DFT results

| compound | symmetry | case | theory | remark | formation enthalpy [eV atom⁻¹] | experiment |
|---|---|---|---|---|---|---|
| Cr3Si-type trimolybdenum silicide | - | - | r²SCAN | - | -0.33 | formation enthalpy = -116.5 kJ/mol (cubic) |
| Ba1 Co1 La2 | R3m | - | GGA-PBEsol | - | -0.03 | - |
| La2 Nb1 O8 Ta1 | Cm | 2 + 2 superlattice | WC | doubtful: it includes the strain energy of another functional's geometry | -3.33 | - |
| ordered Sn0.5Ge0.5S | Pmc21 | 3 + 3 superlattice | r2SCAN+rVV10 | - | -0.44 | - |